First-principles data

* ZnAl6SiN8 (Pm), neutral Zn-on-N antisite (site 5 of 6), 32-atom cell, from the pure elements: PBE formation energy 9.44 eV
* nickeline (NiAs), neutral arsenic antisite on the nickel site (AsNi), 32-atom cell, Ni-rich: LDA (remark: doubtful: it includes the strain energy of another functional's geometry) formation energy 2.48 eV
* MoN (P6₃/mmc), neutral molybdenum vacancy defect (VMo) (site 2 of 2), 32-atom cell, Mo-rich: PBEsol formation energy 0.33 eV
* Sr₂In₂GaPb (P3m1), neutral native gallium interstitial (Gaᵢ), 24-atom cell, from the pure elements: PBE formation energy 0.12 eV